Computed values

the reaction Ru(cyclo[CCHCHCHCH])* → Ru* + cyclo[CCHCHCHCH]* on Ru(10-11) by harmonic transition-state theory on optB88-vdW//rev-vdW-DF2 (remark: the same calculation in rev-vdW-DF2 missed its lab check on barriers) -> log10 of the forward rate constant in s⁻¹ (200 °C) 6.5, log10 of the forward rate constant in s⁻¹ (300 °C) 7.7, log10 of the forward rate constant in s⁻¹ (400 °C) 8.5, log10 of the backward rate constant in s⁻¹ (300 °C, per site at unit coverages) 7.6
Al(acac)* → Al* + acac* on the Mo(110) surface, acac: acetylacetonate by harmonic transition-state theory on optB88-vdW//rev-vdW-DF2 (remark: the same calculation in rev-vdW-DF2 missed its lab check on barriers; DFT didn't follow the whole path) -> log10 of the forward rate constant in s⁻¹ (200 °C) 6.6, log10 of the forward rate constant in s⁻¹ (300 °C) 7.8, log10 of the forward rate constant in s⁻¹ (400 °C) 8.7, log10 of the backward rate constant in s⁻¹ (300 °C, per site at unit coverages) 8.5